Formula & Symmetry & Theory & Result \\
\hline
Cr2Fe3Al3 & Immm & r²SCAN & average Bader volume of Cr 12.5 Å³; average Bader volume of Fe 17.5 Å³; average Bader volume of Al 7.0 Å³ \\
La$_{6}$PdZn$_{5}$ & Cmmm, orthorhombic & r²SCAN & modulus of elasticity in shear 23.1 GPa; modulus of elasticity 60.5 GPa; Poisson's ratio 0.31; density 6.70 g/cm3; bulk modulus under hydrostatic loading 53.2 GPa; universal anisotropy factor A$_{U}$ 0.27 \\
ZrPdGa$_{5}$ & P4/mmm, tetragonal & r²SCAN & average Bader volume of Zr 14.9 Å³; average Bader volume of Pd 19.0 Å³; average Bader volume of Ga 17.4 Å³ \\
NiFeSe4 & P21/c & HSE & theoretical min. direct gap 1.78 eV \\